| crystal | symmetry | theory | result | measured |
|---|---|---|---|---|
| Ba2Ge3 | Imm2 | r2SCAN | enthalpy of formation -0.56 eV per atom | - |
| Na2UO4 (sodium monouranate) | Cmmm | r2SCAN | G-modulus 27.9 GPa; E 69.2 GPa; Poisson's ratio 0.24; density 5.11 g/cm^3; B 33.6 GPa; universal anisotropy 3.5 | density = 5.71 g/cm³ (orthorhombic) |
| Ti2V2Ga3 | Cmmm | r2SCAN | ε′(633 nm) 2.3; ε″(633 nm) 24 | - |
| Rb2HgFeBr6 | C2/m | r2SCAN+U+rVV10 | absolute value of the spin moment μS at the Fe site (SOC included) 3.60 μ_B | - |